DFT results

With TASK on r2SCAN+rVV10 geometries, we obtain for a Pca2_1 Hf0.5Zr0.5O2(111) ferroelectric capacitor with Pt(111) electrodes under short-circuit boundary conditions (6 cation planes thick, ordered alloy, fcc Pt strained to fit the film, abrupt single-domain model, polarization counted from cubic fluorite, with 1/2 O removed for each outermost cation at its top interface, at the bottom electrode) (remark: the same calculation in r2SCAN+rVV10 missed its lab check; an electrode reconstructed; includes any change in the interface's bonding) a change in the electron barrier on polarization switching (pointing away from the electrode minus toward it) of 0.08 eV.
With TASK on r2SCAN+rVV10 geometries, we obtain for a zero-bias MIM junction of FE Hf0.5Zr0.5O2(001) (Pca2_1) with Mo(110) on both sides (8 cation planes thick, ordered alloy, bcc Mo strained to fit the film, abrupt single-domain model, polarization counted from cubic fluorite, with Ti in place of all the outermost cations at its top interface, at the top electrode) (remark: the same calculation in r2SCAN+rVV10 missed its lab check; includes any change in the interface's bonding) a change in the electron barrier on polarization switching (pointing away from the electrode minus toward it) of -1.09 eV.
Calculations on a shorted capacitor of polar (Pca21) Hf0.5Zr0.5O2 (111) between Ru(0001) electrodes (6 cation planes thick, ordered alloy, hcp Ru strained to fit the film, abrupt single-domain model, polarization counted from cubic fluorite, with W in place of the metal of the electrode's first plane at its top interface, at the bottom electrode) with RPBE on r2SCAN+rVV10 geometries (remark: the same calculation in r2SCAN+rVV10 missed its lab check; includes any change in the interface's bonding) yield a change in the electron barrier on polarization switching (pointing away from the electrode minus toward it) of -0.26 eV.
With LDA on r2SCAN+rVV10 geometries, we obtain for a zero-bias MIM junction of FE Hf0.5Zr0.5O2(001) (Pca2_1) with W(110) on both sides (8 cation planes thick, ordered alloy, bcc W strained to fit the film, single domain, polarization counted from cubic fluorite, with Si in place of all the outermost cations at its top interface, at the bottom electrode) (remark: the same calculation in r2SCAN+rVV10 missed its lab check; an interface reacted; includes any change in the interface's bonding) a change in the electron barrier on polarization switching (pointing away from the electrode minus toward it) of -0.51 eV.
With RPBE on r2SCAN+rVV10 geometries, we obtain for a shorted capacitor of polar (Pca21) HfO2 (001) between Mo(110) electrodes (8 cation planes thick, bcc Mo strained to fit the film, abrupt single-domain model, polarization counted from cubic fluorite, with 1/2 O added for each outermost cation at its top interface, at the top electrode) (remark: the same calculation in r2SCAN+rVV10 missed its lab check; includes any change in the interface's bonding) a change in the electron barrier on polarization switching (pointing away from the electrode minus toward it) of 0.08 eV.
Calculations on a shorted capacitor of polar (Pca21) Hf0.5Zr0.5O2 (001) between C-ended TiC(111) electrodes (8 cation planes thick, ordered alloy, rock-salt TiC strained to fit the film, single domain, polarization counted from cubic fluorite) with PBEsol on r2SCAN+rVV10 geometries (remark: the same calculation in r2SCAN+rVV10 missed its lab check; an electrode reconstructed; an interface reacted; includes any change in the interface's bonding) yield a change in the electron barrier on polarization switching (pointing away from the electrode minus toward it) of -0.48 eV.
With TASK on r2SCAN+rVV10 geometries, we obtain for a Pca2_1 Hf0.5Zr0.5O2(111) ferroelectric capacitor with Rh(111) electrodes under short-circuit boundary conditions (6 cation planes thick, ordered alloy, fcc Rh strained to fit the film, abrupt single-domain model, polarization counted from cubic fluorite, with 1 O added for each outermost cation at its top interface, at the bottom electrode) (remark: the same calculation in r2SCAN+rVV10 missed its lab check; includes any change in the interface's bonding) a change in the electron barrier on polarization switching (pointing away from the electrode minus toward it) of 0.03 eV.